Q: What does r²SCAN with a full core hole give for an O atom (neighbours Zn at 1.92 Å (which has 4 O), Zn at 1.95 Å (4 O), Zn at 2.02 Å (4 O), In at 2.15 Å (6 O)) in a-InZnO (In:Zn = 1:3) (defect-free, quenched sample 6, 1 eV broadening, energy scale calibrated to ZnO's measured peak) (remark: such values missed their lab check; a learned potential made the glass)?
A: The E$_{onset}$ (O K-edge, σ = 0.25 Mb) is 532.05 eV, the O K-edge absorption centroid position in the 528–548 eV window is 538.58 eV, the O K-edge XANES peak energy (peak 1 of 3) is 534.6 eV, the energy of the 2nd of 3 maxima in the oxygen K-edge X-ray absorption spectrum is 538.0 eV and the O K-edge XAS peak energy E$_{peak}$ (3rd of 3) is 543.6 eV.

Q: What does DFT (r2SCAN) give for missing O atom with 2 F atoms added, near the boundary of monoclinic HfO$_2$(001) on amorphous SiO$_2$ (2.5 Å into the monoclinic HfO2 from interface 1) (remark: one site in one model; not checked against measurements)?
A: The binding energy (positive if bound) relative to 2 separate atoms of interstitial F 3.4 Å into the monoclinic HfO2 (Fermi level at the VBM of monoclinic HfO2) is 5.53 eV, the binding energy (positive if bound) relative to 2 separate atoms of interstitial F 3.4 Å into the monoclinic HfO2 (Fermi level at mid-gap of monoclinic HfO2) is 5.17 eV and the binding energy (positive if bound) relative to 2 separate atoms of interstitial F 3.4 Å into the monoclinic HfO2 (Fermi level at the CBM of monoclinic HfO2) is 1.23 eV.

Q: What does r²SCAN on HSE06 geometries give for Ca on Al's site next to F on O's site in α-Al2O3 (space group R-3c) (charge +1, spin 1/2, about C1 symmetry, nucleus: Al with 6 O at 1.80 to 2.17 Å, 2.17 Å from the atom with the most spin)?
A: The ²⁷Al nuclear quadrupole coupling constant (NQCC) is -6.67 MHz and the net spin within the atom's Voronoi cell is -0.005 electrons.

Q: What does r²SCAN+rVV10 give for the band of the antisymmetric C-H stretch of CH3 bonded to C (2 modes per cell) at the reacting site before the step O-H* + O-Ru(EtCp)* → (O)2Ru* + EtCpH (earlier: Ru(EtCp)(dmpd) binds at O-H and loses dmpd as Hdmpd; dmpd = 2,4-dimethylpentadienyl) on a-SiO$_2$ (4.1 OH/nm²) (1.5 nm² cell) (remark: such values missed their lab check in r2SCAN+rVV10; one small patch, and a learned potential made the glass)?
A: The lower end of the band's harmonic frequency range is 3095 cm⁻¹ and the harmonic wave number of the uppermost mode in the band is 3106 cm⁻¹.

Task: estimate the DFT (LDA) result for silver-doped Hf$_{0.5}$Zr$_{0.5}$O$_2$, monoclinic P21/c polymorph, 6.25% cation-site substitution, 4.69% of O sites vacant as compensation (stress-free, one quasi-random Hf15Zr15Ag2O61 cell) (remark: not checked against measurements).
Answer: energy difference from the polar Pca2_1 phase, E − E(Pca2_1) -34.3 meV per formula unit

Q: What does ωB97X-D3(BJ) give for gaseous Ni(Me-amd)2 (name: bis(N,N'-dimethylacetamidinato)nickel)?
A: The distance between the central Ni atom and a coordinating N atom is 1.917 angstrom, the smallest angle between two Ni–N bonds at the same Ni atom is 69 degrees and the largest angle subtended at Ni by two N atoms is 180 degrees.

Q: What does r²SCAN+rVV10//rev-vdW-DF2 give for the reaction TiCpCl3* → Ti(cyclo[CCHCHCHCH])Cl3* + H* on Al-terminated γ-TiAl(110) precovered with 7.3 CH3 per nm² (1.37 nm² cell) (remark: the same calculation in rev-vdW-DF2 missed its lab check on clean surfaces' barriers; the surface itself rearranges; the energy of spin polarization is rev-vdW-DF2's; the layer rearranges into a lower form than its reference; the barrier may be too high, as the path starts above the reactants' lowest state; counts from the reactant's rearranged layer; the top may be too high, as its layer is in a higher form than the reactant's; a lower path, on which other bonds change too, may exist; the slab's lower magnetic state isn't used)?
A: The energy barrier for the surface reaction from the adsorbed initial state is 2.58 eV.

Task: estimate the PBEsol on rescaled r²SCAN geometries result for an extra Cl atom in amorphous Ta4N5 (in one cell, at the most stable site, with nearby atoms Ta 2.48, Ta 2.54, Ta 2.59, Ta 2.64, Ta 2.67, N 2.76, N 2.81 Å away, without zero-point energy) (remark: not checked against measurements; a most stable site has a host atom moved to another place, and a lower one may have been missed; a learned potential made the glass).
Answer: solution energy per atom at the most stable site relative to Cl$_2$ gas -1.12 eV

Task: estimate the ωB97X-D3(BJ) result for the product complex of the gas-phase abstraction Ru(EtCp)2 + F → Ru(cyclo[C(CH2CH2)CHCHCHCH])(EtCp) + HF (doublet).
Answer: distance between the C and H atoms whose bond is broken in the reaction 4.10 angstrom, MBO of the C–H bond that breaks in the reaction 0.00, F–H distance (bond formed in the reaction) 0.95 angstrom and Mayer bond order of the new F–H bond made by the reaction 0.89

Q: What does DFT (r2SCAN) give for an In atom (bonded to 6 O; 2.62 Å from the defect) at an O vacancy with one H 2.1 Å away (charge -1; as H on metal; the missing O was bonded to 3 In; the metals nearest to the vacant site are In at 1.6 Å, In at 1.8 Å, In at 2.1 Å, In at 3.6 Å and In at 3.8 Å) in In$_2$O$_3$ (amorphous) (remark: such values missed their lab check, which had only other elements; a learned potential made the glass; it may ionize in a larger cell; metals trap two of the electrons, and in HSE06 such forms are almost never as stable as charge +1)?
A: The ¹¹⁵In C_Q is -272 MHz and the electric field gradient asymmetry parameter is 0.56.

Q: What does DFT (r2SCAN) give for an O atom (bonded to 3 Ga; 3.73 Å from the defect) at an O vacancy (charge +2; the missing O was bonded to 3 Ga; nearest metals Ga at 2.1 Å, Ga at 2.4 Å, Ga at 3.0 Å, Ga at 3.1 Å and Ga at 3.6 Å) in a-InGaO (In:Ga = 1:5) (remark: such values missed their lab check; a learned potential made the glass; includes a lasting rearrangement of the glass)?
A: The ¹⁷O NMR quadrupolar coupling parameter C_Q is 5.01 MHz and the electric field gradient asymmetry parameter is 0.18.

Q: What does r²SCAN on HSE06 geometries give for Cl on O's site next to N on O's site in monoclinic ZrO2 (space group P21/c) (charge +1, spin 1/2, on the O site with 3 Zr at a mean 2.09 Å and the O site with 3 Zr at a mean 2.09 Å, about C1 symmetry, nucleus: N with 3 Zr at 2.16 to 2.23 Å, part of the defect and with the most spin) (remark: this charge is never the stable one)?
A: The ¹⁴N NQCC is 6.09 MHz and the net spin within the atom's Voronoi cell is 0.841 electrons.

Q: What does PBEsol on r²SCAN geometries give for an In atom occupying a N lattice site in trigonal N1 V2 (space group P$\bar{3}$1m, trigonal) (the lowest of the inequivalent sites) (remark: not checked against measurements)?
A: The defect formation energy of dissolved In, chemical potentials set by bulk In and N$_2$ is 9.73 eV.

Q: What does DFT (r2SCAN) give for an O vacancy holding one H (charge 0; as H on metal; the missing O was bonded to 1 In and 2 Zn; nearest metals Zn at 1.6 Å, In at 2.1 Å, In at 2.5 Å, Ga at 3.0 Å and Zn at 3.0 Å) in amorphous In-Ga-Zn oxide (In:Ga:Zn = 1:1:4) (remark: not checked against measurements; a learned potential made the glass; this form is never the stable one in HSE06)?
A: The RMS field spread σ$_B$ of the whole In, Ga and H EPR hyperfine pattern about its center of gravity is 730.6 mT, the second-moment width √M$_2$ of the full In, Ga and H ESR hyperfine envelope omitting the nucleus with the largest share of M$_2$ is 3.1 mT and the spin-density participation ratio normalised to a cell of about 160 atoms is 0.027.

Q: What does r²SCAN with HSE06 band edges give for Pt on Zr's site in Pb2ZrTiO6 (space group R3m) (remark: may be too deep)?
A: The zero-phonon line energy E$_{ZPL}$ for capture of a hole by the defect with charge -4 is 1.97 eV, the reorganization energy for hole capture by the q = -4 defect is 0.80 eV, the average vibrational quantum for hole capture by a center of charge -4 is 31 meV, the crossing-point barrier for nonradiative multiphonon hole capture by the center in charge state -4 is 0.43 eV and the 300 K emission peak width (FWHM) for capture of a VBM hole by the -4 charge state is 0.51 eV.

Task: estimate the r²SCAN ΔSCF result for the complex formed by a Zr atom occupying an Al lattice site and a Ti atom occupying an Al lattice site in w-AlN (charge -2, atom: N with 2 Al at 1.78 Å, 1 Zr at 2.09 Å and 1 Ti at 2.10 Å, 2.1 Å from the defect) (remark: such values missed their lab check).
Answer: binding-energy shift of the N 1s photoemission peak from its position in the defect-free material -2.34 eV, initial-state contribution to the N 1s core-level shift relative to the perfect crystal -1.93 eV and final-state term of the N 1s CLS (referenced to the defect-free bulk) -0.41 eV

Q: What does DFT (r2SCAN) give for an O atom (bonded to 2 Ga and 2 Zn; to 1 In, 2 Ga and 1 Zn without the defect; 1.84 Å from the defect) at an O vacancy with one H 3.9 Å away (charge -1; as H on metal; the missing O was bonded to 1 In, 2 Ga and 1 Zn; the metals nearest to the vacant site are Zn at 1.5 Å, Ga at 1.8 Å, Ga at 2.1 Å, Zn at 2.6 Å and In at 3.6 Å) in amorphous In-Ga-Zn-O (In:Ga:Zn = 2:3:1) (remark: such values missed their lab check; a learned potential made the glass; metals trap two of the electrons, and in HSE06 such forms are almost never as stable as charge +1)?
A: The ¹⁷O NMR quadrupolar coupling parameter C_Q is 2.74 MHz and the electric field gradient asymmetry parameter is 0.65.

Q: What does rev-vdW-DF2 give for SiH3N(CH3)2 adsorbed on Si-terminated tetragonal WSi2(112) precovered with 12.9 O per nm² (1.24 nm² cell) (remark: this method missed its lab check on clean surfaces; the surface itself rearranges; may include a further rebuilding of the surface)?
A: The adsorbate binding energy (negative = attractive) is -1.48 eV and the adsorption energy difference from the bare surface (positive if weaker) is -0.16 eV.

Q: What does LAK on r²SCAN geometries give for a Ga atom (bonded to 6 O; to 5 O without the defect; 3.95 Å from the defect) at interstitial H (charge -1; as a hydroxyl; nearest metals Ga at 2.5 Å, Ga at 2.5 Å, Ga at 2.5 Å, Zn at 2.6 Å and Ga at 3.2 Å) in a-GaZnO (Ga:Zn = 5:1) (remark: such values missed their lab check; a learned potential made the glass; metals trap two of the electrons)?
A: The C_Q(⁷¹Ga) is -19.6 MHz.

Q: What does PW6B95-D3(BJ)//ωB97X-D3(BJ) give for the reactant complex of the gas-phase protolysis Co(Me-amd)2 + HCl → Co(Me-amd)Cl + HMe-amd (quartet; HMe-amd: N,N'-dimethylacetamidine, Me-amd: N,N'-dimethylacetamidinate) (remark: not checked against measurements)?
A: The H$_{rel}$ (298 K, separated reactants as zero) is -32.6 kJ mol⁻¹.

Task: estimate the DFT (r2SCAN) result for an O atom (bonded to 1 Ga and 2 Zn; 3.36 Å from the defect) at interstitial H (charge -1; as a hydroxyl; nearest metals Zn at 2.4 Å, Zn at 2.4 Å, Zn at 2.4 Å, Zn at 2.7 Å and Ga at 2.9 Å) in a-GaZnO (Ga:Zn = 1:2) (remark: such values missed their lab check; a learned potential made the glass; it may ionize in a larger cell; metals trap two of the electrons, and in HSE06 such forms are almost never as stable as charge +1; includes a lasting rearrangement of the glass).
Answer: ¹⁷O NMR quadrupolar coupling parameter C_Q 5.07 MHz and electric field gradient asymmetry parameter 0.64

Task: estimate the PBE0-D3(BJ)/SMD//B3LYP-D4 result for the aq. reaction producing SiF(OH)(GeH$_3$)(SiH$_3$) + GeH$_4$ from HF + Si(OH)(GeH$_3$)$_2$(SiH$_3$) (undissociated molecules at 1 mol/L in pure water, no explicit solvent) (remark: checked against only a few measurements; the continuum hydrates HF too weakly).
Answer: Gibbs free energy of reaction at 25 °C -98.6 kJ mol⁻¹

Task: estimate the hybrid DFT (HSE06) result for an As atom (bonded to 1 As at 2.48 Å, 2 Ga at 2.49 to 2.57 Å and 1 Al at 2.72 Å; 2.5 Å from the defect's centre; 0.9 Å into the GaAs from the interface) at an As dangling bond (backed by two Ga and one Al) (charge +1; 1.0 Å into the GaAs from the interface) in a stack of As-terminated GaAs(001)/Al$_2$O$_3$ heterostructure (remark: one small model of the interface).
Answer: As IAO charge (ground state) -0.06 e

Task: estimate the PBEsol at r²SCAN's lattice result for S on O's site next to a vacancy of Zn in wurtzite ZnO (space group P63mc) (charge 0, Cs symmetry, local vibrational mode: the 2nd highest of 4 found about its light atoms, mostly of atoms other than the defect's S, in a phonon gap) (remark: its lab check passed, but had no case like this).
Answer: mode frequency (harmonic) 362 cm⁻¹